Simulation summary

Compound & Theory & Remark & Result & experiment \\
\hline
Pm-3m VIr3(100) on a Cmcm Sr2Ta2O7(010) substrate & r2SCAN+rVV10 with HSE06 band edges & this method failed a lab check: a barrier's change between two metals on one substrate & electron injection barrier 0.0465 eV; hole injection barrier 4.31 eV & - \\
Fm-3m SnF3(110) deposited on F-43m TbNiSb(110), fit 2 & r2SCAN+rVV10 & - & W_sep 2.02 J m-2; closest atomic contact across the interface 2.15 Å; interfacial dipole 1.65 eV & - \\
In0.4375Ga0.5625As0.3125P0.6875/InxAl1−xAs (x = 0.125) heterostructure (substrate: In0.375Al0.625As(110)) & HSE06 with spin–orbit coupling & - & electron barrier from In0.4375Ga0.5625As0.3125P0.6875 into In0.125Al0.875As 0.532 eV; hole barrier from In0.4375Ga0.5625As0.3125P0.6875 into In0.125Al0.875As 0.204 eV; calculated bandgap of In0.4375Ga0.5625As0.3125P0.6875 1.16 eV; calculated bandgap of In0.125Al0.875As 1.89 eV & - \\
AlxGa1−xN (x = 0.1875)/In0.1875Al0.125Ga0.6875N heterostructure (substrate: Al0.1875Ga0.8125N(10−10)) & HSE06 with spin–orbit coupling & - & electron barrier from Al0.1875Ga0.8125N into In0.1875Al0.125Ga0.6875N -0.545 eV; calculated bandgap of Al0.1875Ga0.8125N 3.62 eV; calculated bandgap of In0.1875Al0.125Ga0.6875N 2.83 eV & - \\
C2/m Al2O3(100)/C2/m Ga2O3(100) heterojunction & r2SCAN+rVV10 with HSE06 band edges & - & hole barrier from Al2O3 into Ga2O3 0.484 eV; electron barrier from Ga2O3 into Al2O3 2.95 eV & the interface of Al2O3 with Ga2O3: valence band offset 0.7 eV (Ga2O3's edge is the higher, Al2O3 by ALD, XPS Kraut method); the interface of Ga2O3 with Al2O3: conduction band offset 2.23 eV (Al2O3's edge is the higher, film, Al2O3 by ALD, type I, error 0.6 eV, XPS and REELS gaps) \\
Pm-3m TiIr3(100) on a Pnma Sb2S3(100) substrate & r2SCAN+rVV10 with HSE06 band edges & this method failed a lab check: a barrier's change between two metals on one substrate & electron injection barrier 1.35 eV; hole injection barrier 0.432 eV & - \\
a-Ti0.7Sr0.3O1.7 deposited on 4H-SiC & r2SCAN with hybrid band edges & a learned potential made the glass & valence-edge offset (barrier for holes from 4H-SiC into Ti0.7Sr0.3O1.7) 2.23 eV & - \\
Cmcm KCuO2(110)/I-42d CuGaSe2(101) heterojunction & r2SCAN+rVV10 with HSE06 band edges & - & hole barrier from KCuO2 into CuGaSe2 -1.65 eV; electron barrier from CuGaSe2 into KCuO2 -0.0728 eV & - \\
Pnma ThSe2(101) deposited on P4mm BaTiO3(210), fit 3 & r2SCAN+rVV10 & - & W_sep 1.18 J m-2; closest atomic contact across the interface 2.13 Å; interfacial dipole 1.60 eV & - \\
Pm-3m YZn(100) deposited on Fm-3m BaTe(100) & r2SCAN+rVV10 & this method failed a lab check: work of separation & W_sep 0.922 J m-2 & - \\
YF3(111) with a Ta(110) overlayer & r2SCAN+rVV10 & this method failed a lab check: a work of adhesion's change between two substrates & W_sep 0.990 J m-2; effective work of adhesion min(W_sep, 2γ_metal) 0.993 J m-2; contact angle θ 131 degrees & - \\
Im-3m Na(100) deposited on Fm-3m RbI(100) & r2SCAN+rVV10 & - & closest atomic contact across the interface 3.24 Å; interfacial dipole 0.785 eV & - \\
Hg0.125Cd0.5625Mg0.3125Te/HgxMg1−xTe (x = 0.0625) heterostructure (substrate: CdTe(001)) & HSE06 with spin–orbit coupling & - & electron barrier from Hg0.125Cd0.5625Mg0.3125Te into Hg0.0625Mg0.9375Te 0.760 eV; hole barrier from Hg0.125Cd0.5625Mg0.3125Te into Hg0.0625Mg0.9375Te 0.443 eV; calculated bandgap of Hg0.125Cd0.5625Mg0.3125Te 1.48 eV; calculated bandgap of Hg0.0625Mg0.9375Te 2.68 eV & - \\
Cmc21 Sr2Nb2O7(010) deposited on Fd-3m Si(100) & r2SCAN+rVV10 & - & W_sep 0.975 J m-2; closest atomic contact across the interface 1.67 Å; interfacial dipole -1.35 eV & - \\
Fm-3m Ca(110) on a Pnma YScO3(100) substrate & r2SCAN+rVV10 with HSE06 band edges & this method failed a lab check: a barrier's change between two metals on one substrate & electron injection barrier 1.70 eV; hole injection barrier 4.61 eV & - \\
R-3m CdCN2(01-12)/P6322 BaAl2O4(0001) heterojunction & r2SCAN+rVV10 with HSE06 band edges & - & hole barrier from CdCN2 into BaAl2O4 1.77 eV; electron barrier from BaAl2O4 into CdCN2 -0.268 eV & - \\
Pnnm PtO2(100) on R3m BaTiO3(11-20) & r2SCAN+rVV10 & - & W_sep 1.84 J m-2; closest atomic contact across the interface 1.98 Å; interfacial dipole 2.00 eV & - \\
Pnma Pt3Ge2(100) on an Immm K2PtS2(001) substrate & r2SCAN+rVV10 with HSE06 band edges & this method failed a lab check: a barrier's change between two metals on one substrate & electron injection barrier 0.774 eV; hole injection barrier 1.63 eV & - \\
Fm-3m SrF2(111)/Pm-3m BaSnO3(100) heterojunction, fit 3 & r2SCAN+rVV10 with HSE06 band edges & - & hole barrier from SrF2 into BaSnO3 -2.91 eV; electron barrier from BaSnO3 into SrF2 3.58 eV & - \\
R-3m TlBiTe2(0001) deposited on R-3c Al2O3(01-12), fit 3 & r2SCAN+rVV10 & - & W_sep 0.376 J m-2; closest atomic contact across the interface 2.78 Å; interfacial dipole -0.608 eV & - \\
V on an a-Al2O3 substrate & r2SCAN with HSE06 band edges & a learned potential made the glass; doubtful & hole injection barrier 4.57 eV & - \\
P-3m1 HfTe2(0001) deposited on I41/amd HfSiO4(100) & r2SCAN+rVV10 & this method failed a lab check: work of separation & W_sep 0.317 J m-2 & - \\
GaV on amorphous Al2O3 & r2SCAN meta-GGA & a learned potential made the glass; this method failed a lab check: effective work function on HfO₂ & effective work function 4.21 eV & - \\
Fm-3m LaTe(100) deposited on P63mc CdS(10-10) & r2SCAN+rVV10 & - & closest atomic contact across the interface 2.90 Å; interfacial dipole -1.53 eV & - \\